Q: What does PBE give for Co₉Ag₂Cu (Pm)?
A: The density of states within about 0.4 eV of the Fermi level is 0.966 states/eV per atom, the spin polarisation near the Fermi level is -63.20 % and the largest spin moment on one atom is 1.637 μB.

Task: estimate the PBEsol result for a Si atom occupying a Ge lattice site in VGe₃ (Pm3̄n) (x_Si = 4.17%).
Answer: density of states within about 0.4 eV of the Fermi level 0.639 states/eV per atom, spin polarisation near the Fermi level -20.62 %, net spin moment of the cell 12.24 μB and largest spin moment on one atom 1.351 μB

Q: What does HSE06@PBE give for ordered Mg₀.₅Hg₀.₅F₂ (Cmmm) (subjected to -0.8% equibiaxial strain parallel to (100), a {110} plane of the underlying tetragonal lattice)?
A: The calculated widest gap near the Fermi level is 4.147 eV and the calculated gap between filled and empty levels is 4.147 eV.

Q: What does PBE give for the (001) surface plane of β-silver telluride (7.7-Å-thick slab)?
A: The mean distance to the nearest neighbour is 2.755 Å, the distance between the film's outermost nuclei is 4.753 Å and the shortest distance between two atoms is 2.713 Å.